Calculated properties

With HSE06 (partly with r2SCAN force constants) + T-matrix and Boltzmann transport, we obtain for a chromium-on-carbon substitution in 4H-SiC (4H structure, k-site C replaced by Cr at 1x10^20 cm^-3, charge-neutral, spin state 2S = 2, relaxed to an off-site interstitial-plus-vacancy-type configuration, average over all directions) (remark: the same calculation in r2SCAN missed its lab check; leaves out scattering by the defect's spin or reorientation; from a small supercell, whose images affect the defect strongly) a LTC at 300 K with the defect modelled solely by its mass difference ΔM of 265 W/(m·K) and a lattice thermal conductivity at 300 K with defect scattering from force-constant changes only of 189 W/(m·K).